First-principles data

| compound | system | theory | remark | initial-state oxygen 1s core-electron binding energy minus its mean value in the film without defects [eV] | initial-state chemical shift of the O 1s XPS binding energy from the same atom's defect-free value [eV] |
|---|---|---|---|---|---|
| melt-quenched amorphous InGaZnO4 (quench rate 270 K/ps) | O atom (bonded to 1 In, 2 Ga and 1 Zn; to 1 In and 2 Ga without the defect; 3.67 Å from the defect) at an O vacancy holding one H (charge -1; as H on metal; the missing O was bonded to 1 In, 1 Ga and 2 Zn; nearest metals Ga at 1.9 Å, Zn at 2.1 Å, In at 2.3 Å, Ga at 2.4 Å and Zn at 2.5 Å) | DFT-r2SCAN | not checked against measurements; a learned potential made the glass; metals trap two of the electrons, and in HSE06 such forms are almost never as stable as charge +1; without the cell's charged background, about 0.2 eV higher per unit of positive charge; with the core hole its sign may differ | 0.25 | 0.26 |